{"formula": "InGaZnO4 (amorphous)", "case": "In atom (bonded to 4 O; 3.51 Å from the defect) at interstitial H (charge -1; as H on metal; nearest metals In at 1.7 Å, Ga at 1.9 Å, Ga at 2.9 Å, In at 3.4 Å and In at 3.5 Å)", "xc": "r²SCAN", "remark": "not checked against measurements; a learned potential made the glass; usually not the lowest form at this charge; without the cell's charged background, about 0.2 eV higher per unit of positive charge; with the core hole its sign may differ", "initial-state In 1s binding-energy shift (relative to its element's mean in the defect-free film) [eV]": 0.08, "initial-state In 1s binding-energy shift (relative to the same atom without the defect) [eV]": -0.01}